DFT results

DFT-PBEsol gives a neutral Ti vacancy in ScTiH4 (R-3m) (24-atom cell) an average outward breathing displacement of the defect's nearest neighbours of 0.063 Å and a maximum atomic displacement in the host lattice of 0.070 Å. PBE+D3(BJ) gives the neutral V_{Sb} defect (site 2 of 2) in Bi2Sb2S3Te3 (#8) (30-atom cell) an average outward breathing displacement of the defect's nearest neighbours of -0.008 Å and a maximum atomic displacement in the host lattice of 0.124 Å. DFT-PBE gives the neutral V_{Ti} defect in TiZrBa2O6 (#225) (40-atom cell) an average outward breathing displacement of the defect's nearest neighbours of 0.133 Å and a maximum atomic displacement in the host lattice of 0.133 Å. rev-vdW-DF2 predicts that the neutral S_{Se} defect (site 2 of 7) in Mo3WSSe7 (#156) (36-atom cell) has an average outward breathing displacement of the defect's nearest neighbours of -0.037 Å and a maximum atomic displacement in the host lattice of 0.037 Å. DFT-PBE predicts that the neutral V_{N} defect (site 6 of 6) in InSc3Y2N6 (#6) (36-atom cell) has an average outward breathing displacement of the defect's nearest neighbours of 0.018 Å and a maximum atomic displacement in the host lattice of 0.179 Å. rev-vdW-DF2 gives the neutral Se_{Bi} defect (site 1 of 2) in GeBi2Se2Te2 (#160) (28-atom cell) an average outward breathing displacement of the defect's nearest neighbours of 0.046 Å and a maximum atomic displacement in the host lattice of 0.214 Å. DFT-PBE predicts that the neutral V_{As} defect (site 2 of 2) in AlGaAs2 (#21) (24-atom cell) has an average outward breathing displacement of the defect's nearest neighbours of -0.099 Å and a maximum atomic displacement in the host lattice of 0.495 Å. DFT-PBEsol gives a neutral In vacancy in InTe (Fm-3m) (32-atom cell) an average outward breathing displacement of the defect's nearest neighbours of 0.015 Å and a maximum atomic displacement in the host lattice of 0.032 Å. DFT-PBEsol gives a neutral N vacancy (next to 3 Ta and 3 W) in TaWMoN3 (P3m1) (24-atom cell) an average outward breathing displacement of the defect's nearest neighbours of -0.012 Å and a maximum atomic displacement in the host lattice of 0.058 Å. DFT-PBEsol predicts that the neutral V_{Si} defect in ZnSiO3 (#155) (40-atom cell) has an average outward breathing displacement of the defect's nearest neighbours of 0.219 Å and a maximum atomic displacement in the host lattice of 0.304 Å. DFT-PBE predicts that the neutral V_{Ga} defect (site 2 of 2) in defect chalcopyrite Ga2ZnTe4 (35-atom cell) has an average outward breathing displacement of the defect's nearest neighbours of -0.487 Å and a maximum atomic displacement in the host lattice of 0.876 Å. DFT-r2SCAN predicts that the neutral V_{Zr} defect in alpha-ZrSi (32-atom cell) has an average outward breathing displacement of the defect's nearest neighbours of -0.058 Å and a maximum atomic displacement in the host lattice of 0.093 Å. DFT-PBEsol gives the neutral V_{Se} defect (site 2 of 2) in Cd2SeS (#115) (24-atom cell) an average outward breathing displacement of the defect's nearest neighbours of -0.287 Å and a maximum atomic displacement in the host lattice of 0.924 Å. DFT-PBE gives the neutral V_{C} defect (next to 3 Hf and 3 Ta) in HfNb2TaC3 (#160) (28-atom cell) an average outward breathing displacement of the defect's nearest neighbours of 0.054 Å and a maximum atomic displacement in the host lattice of 0.083 Å. DFT-PBEsol predicts that the neutral Ge_{Si} defect in Y2GeSiO7 (#8) (55-atom cell) has an average outward breathing displacement of the defect's nearest neighbours of 0.104 Å and a maximum atomic displacement in the host lattice of 0.350 Å. DFT-PBEsol gives the neutral Al_{P} defect (site 1 of 8) in AlGa7P8 (#156) (48-atom cell) an average outward breathing displacement of the defect's nearest neighbours of 0.102 Å and a maximum atomic displacement in the host lattice of 0.144 Å. DFT-PBE gives the neutral V_{Sc} defect (site 1 of 2) in AlBiSc2O6 (#146) (40-atom cell) an average outward breathing displacement of the defect's nearest neighbours of 0.183 Å and a maximum atomic displacement in the host lattice of 0.593 Å. rev-vdW-DF2 predicts that the neutral W_{Se} defect in WNbS3Se (#156) (24-atom cell) has an average outward breathing displacement of the defect's nearest neighbours of -0.268 Å and a maximum atomic displacement in the host lattice of 0.321 Å. DFT-r2SCAN predicts that the neutral V_{Ge} defect (next to 6 Ni and 2 Si) in Ni7PdGe4Si4 (#6) (32-atom cell) has an average outward breathing displacement of the defect's nearest neighbours of 0.009 Å and a maximum atomic displacement in the host lattice of 0.126 Å. DFT-PBE gives the neutral V_{O} defect (site 2 of 3) in θ-Al2O3 (#12) (60-atom cell) an average outward breathing displacement of the defect's nearest neighbours of -0.070 Å and a maximum atomic displacement in the host lattice of 0.146 Å. DFT-PBEsol gives the neutral V_{Ti} defect (site 1 of 2) in Ti3CN2 (#71) (30-atom cell) an average outward breathing displacement of the defect's nearest neighbours of 0.069 Å and a maximum atomic displacement in the host lattice of 0.084 Å. DFT-r2SCAN predicts that the neutral V_{Nb} defect in NbTa2Si6 (#21) (36-atom cell) has an average outward breathing displacement of the defect's nearest neighbours of -0.087 Å and a maximum atomic displacement in the host lattice of 0.158 Å. DFT-PBEsol predicts that the neutral V_{N} defect (site 3 of 6) in Al5InN6 (#156) (48-atom cell) has an average outward breathing displacement of the defect's nearest neighbours of 0.027 Å and a maximum atomic displacement in the host lattice of 0.056 Å. DFT-PBEsol predicts that a neutral Ti-on-In antisite in Ti2InC (P63/mmc) (32-atom cell) has an average outward breathing displacement of the defect's nearest neighbours of -0.009 Å and a maximum atomic displacement in the host lattice of 0.026 Å. DFT-PBEsol predicts that the neutral Sn_{Si} defect in Sn2GeSiO8 (#10) (48-atom cell) has an average outward breathing displacement of the defect's nearest neighbours of 0.201 Å and a maximum atomic displacement in the host lattice of 0.214 Å. PBE+D3(BJ) predicts that the neutral Se_{S} defect (site 2 of 3) in PtSnS3Se (#156) (under -0.8% of biaxial strain in the (0001) plane (on the ordered crystal's own axes), 24-atom cell) has an average outward breathing displacement of the defect's nearest neighbours of 0.026 Å and a maximum atomic displacement in the host lattice of 0.070 Å. DFT-r2SCAN predicts that the neutral Se_{S} defect (site 1 of 2) in ZnCd5S2Se4 (#156) (36-atom cell) has an average outward breathing displacement of the defect's nearest neighbours of 0.085 Å and a maximum atomic displacement in the host lattice of 0.104 Å. DFT-PBE predicts that a neutral O vacancy in MnO (R-3m) (28-atom cell) has an average outward breathing displacement of the defect's nearest neighbours of -0.098 Å and a maximum atomic displacement in the host lattice of 0.099 Å. DFT (LDA) predicts that the neutral V_{O} defect (site 4 of 4) in GeSiO4 (#4) (24-atom cell) has an average outward breathing displacement of the defect's nearest neighbours of -0.273 Å and a maximum atomic displacement in the host lattice of 0.481 Å. DFT-PBE gives the neutral V_{Sn} defect in normal spinel SnZn2O4 (#227) (28-atom cell) an average outward breathing displacement of the defect's nearest neighbours of 0.240 Å and a maximum atomic displacement in the host lattice of 0.247 Å. DFT-PBEsol predicts that the neutral V_{Mg} defect (8-fold site) in AuLi2Mg3 (#164) (36-atom cell) has an average outward breathing displacement of the defect's nearest neighbours of -0.397 Å and a maximum atomic displacement in the host lattice of 0.543 Å. DFT-PBEsol predicts that the neutral Cd_{Zn} defect (site 1 of 3) in Zn3CdS4 (#156) (32-atom cell) has an average outward breathing displacement of the defect's nearest neighbours of 0.133 Å and a maximum atomic displacement in the host lattice of 0.154 Å.